First-principles data

Task: estimate the hybrid DFT (HSE06) result for neutral Sn on the Zn site (SnZn) in ZnGa2SnN4 (I-4) (40-atom cell, chemical potentials of the pure elements) (remark: doubtful: it includes the strain energy of another functional's geometry).
Answer: formation enthalpy 3.67 eV